First-principles data

At the r2SCAN+D4 level, As2Te12Cl4 (space group C2) shows a net magnetization of 0.00 μB/atom. According to r²SCAN, CaNi₅Si₃ (space group Cm) has a net magnetization of 0.00 μB/atom. At the GGA-PBEsol level, RaHfF₆ (space group Fm-3m) shows a net magnetization of 0.00 μB/atom. According to r2SCAN+U, Rb₂Fe₂O₅ (space group P4/nmm) (remark: the magnetic order is undecided) has a net magnetization of 0.00 μB/atom. At the r²SCAN level, OsSi₂ (space group Cmce) shows a net magnetization of 0.00 μB/atom. At the GGA-PBE level, BaCa2I3Br3 (space group P21/m) shows a net magnetization of 0.00 μB/atom. At the r²SCAN level, Ta₄CoRu₂Os (space group I4/mmm) shows a net magnetization of 0.37 μB/atom. According to r²SCAN, K₃WN₃ (space group C2/m) has a net magnetization of 0.00 μB/atom. According to r²SCAN, Mg2SiO4 (space group Fd-3m) has a net magnetization of 0.00 μB/atom. At the GGA-PBEsol level, LaPd₂Al₂ (space group P4/nmm) shows a net magnetization of 0.00 μB/atom. According to r²SCAN, MnNb₄N₅ (space group R3m) has a net magnetization of 0.00 μB/atom. At the r²SCAN level, RhSn₄ (space group C2/m) shows a net magnetization of 0.00 μB/atom.